First-principles data

PBEsol gives Ga3P2As (P-4m2) a ΔH_f of -0.4 eV per atom.

HSE06 gives MgCu2SiS4 (Pc) a ΔH_f of -0.9 eV per atom.

HSE06 predicts that Ca2BN2H (R-3m) has a ΔH_f of -1.0 eV per atom.

WC predicts that SrInClBr2 (P21/m) (remark: doubtful: it includes the strain energy of another functional's geometry) has a ΔH_f of -1.7 eV per atom.

HSE06 gives Mo3NbTa (I4mm) a ΔH_f of -0.2 eV per atom.

r2SCAN+D3(BJ) predicts that ZnPSe2S (P-1) has a ΔH_f of -0.5 eV per atom.

RPA@r2SCAN gives InHgCl (F-43m) a ΔH_f of -0.5 eV per atom.

HSE06 predicts that Ga3NiSc3Si2 (P-62m) (remark: doubtful: it includes the strain energy of another functional's geometry) has a ΔH_f of -0.7 eV per atom.